Computed values

NbPtSi [P6₃mc], fixed HfPtSi cell by PBEsol -> DOS within ~0.2 eV of E_F 0.974 states/eV per atom, ħω_p (directional average) 2.935 eV, in-plane Drude plasma frequency 2.606 eV, c-axis unscreened plasma energy 3.502 eV, orientation-averaged ρλ product 14.57 10⁻¹⁶ Ω m², basal-plane resistivity scaling figure of merit (ρ_0λ) 15.30 10⁻¹⁶ Ω m²
silver hexafluoroantimonate [R3̄], at 12 GPa by HSE06 -> theoretical minimum vertical band gap 3.818 eV
half-Heusler TaIrSn by r2SCAN -> elastic stiffness constant C44 90.00 GPa, ν_VRH 0.316, speed of sound (longitudinal, polycrystalline) 4.756 km/s, transverse elastic wave velocity in the polycrystal 2.469 km/s, Debye temperature from elastic constants 303.9 K
Ba2SrCaO4 [P2/m], +5.4% shear strain between [100] and [010] by PBEsol (remark: without LO-TO splitting) -> highest-frequency Γ mode without LO–TO splitting 433 cm⁻¹
Ba₂IrO₄ [I4/mmm], -1.5% uniaxial deformation along [110], cell otherwise fixed by HSE06 -> DOS within ~0.2 eV of E_F 0.379 states/eV per atom, energy relative to the unstrained structure 2.620 meV atom⁻¹, uniaxial stress (tension positive) -3.849 GPa
V₅Ga [Cmmm] by HSE06 -> DOS within ~0.2 eV of E_F 0.574 states/eV per atom, polycrystalline shear modulus in the Voigt-Reuss-Hill approximation 77.30 GPa, Hill Young's modulus E_H 204.2 GPa, ν_VRH 0.321, speed of sound (longitudinal, polycrystalline) 6.590 km/s, transverse elastic wave velocity in the polycrystal 3.383 km/s
MoCo₂Au₂ [P3̄m1] by PBEsol -> enthalpy of formation 0.24 eV per atom
MgZn₄Se₂Te₃ [R3m], under uniaxial strain of +1% in the [11̄00] direction by r2SCAN -> energy relative to the unstrained structure 0.537 meV atom⁻¹, uniaxial stress (tension positive) 0.635 GPa
GeSi₁₀C [P3m1], (112̄0) in-plane biaxial strain of +0.75% by r2SCAN (remark: without LO-TO splitting) -> highest-frequency Γ mode without LO–TO splitting 728 cm⁻¹
InAl₂P₃ [I4̄m2] by HSE06 -> theoretical minimum vertical band gap 2.545 eV
Cs₂Rb₂Li₂BiSb [Pm] by PBEsol -> CBM effective mass 0.15 mₑ
K₃PbSe₃ [C2/m] by PBEsol -> CBM effective mass 0.39 mₑ
AlB₂P₂As [I4̄m2], (001) in-plane biaxial strain of -1% by PBEsol -> atomic volume 14.8 Å³/atom
Be₂SbN₃ [Cmc2₁], fixed Be₂PN₃ cell by evGW0@r2SCAN -> theoretical E_gap 4.19 eV
HgSn2ZnTe4 [C2/m] by HSE06 -> enthalpy of formation -0.21 eV per atom
ScRhNiIn [F4̄3m] by HSE06 -> atomic volume 15.9 Å³/atom
magnesium selenide [R3m], under uniaxial strain of +2% in the [11̄00] direction by HISS -> theoretical E_gap 4.02 eV [measured: unstrained MgSe (zinc blende, F-43m): band gap = 4.05 eV (300 K)]
AgCr₄NiS₈ [F4̄3m], fixed AgCr₄NiSe₈ cell by PET-OMat-S (machine-learned potential) (remark: without LO-TO splitting) -> highest-frequency Γ mode without LO–TO splitting 313 cm⁻¹
GaSe [C2/m] by HSEsol -> theoretical E_gap 2.02 eV [measured: GaSe (phase not stated): band gap = 2.1 eV (indirect)]
RbGeAs [P3m1] by r2SCAN -> enthalpy of formation -0.36 eV per atom
Mg₄Hg₃O₇ [I4/mmm] by PBEsol -> wavenumber of the lowest-lying optical phonon at the Brillouin zone centre (negative if imaginary) 21.14 cm⁻¹
CdAgCu [I4mm] by PET-OMAD-S (machine-learned potential) (remark: doubtful: it relaxed to a cell whose proportions differ from the given one's by over 8%; without LO-TO splitting) -> highest-frequency Γ mode without LO–TO splitting 171 cm⁻¹
CoPdCu₂N [P4/mmm], (001) in-plane biaxial strain of -4.5%, no out-of-plane cell relaxation by PBEsol -> net spin moment 0.27 Bohr magnetons per atom
Ta₄Au [I4/m] by HISS -> DOS within ~0.4 eV of E_F 0.625 states/eV per atom